{"compound": "trigonal Sc5Zr5N4 (10-16)", "space_group": "#164", "method": "DFT-PBEsol", "surface energy per unit area [J m⁻²]": 1.50}
{"compound": "monoclinic P2O3 (013)", "space_group": "#4", "method": "r2SCAN+rVV10", "remark": "may be polar", "surface energy per unit area [J m⁻²]": 1.07}
{"compound": "orthorhombic MgMnGa2N4 (010)", "space_group": "#31", "method": "DFT (r2SCAN)", "surface energy per unit area [J m⁻²]": 1.46}
{"compound": "hexagonal Sc2Ti3B2C4 (10-12)", "space_group": "#194", "method": "DFT (r2SCAN)", "surface energy per unit area [J m⁻²]": 2.66}